DFT results

Zn2SSe (P3m1), (11-20) surface, film thickness 5.8 Å
functional: HSE06@PBE
theoretical lowest direct bandgap: 3.613 eV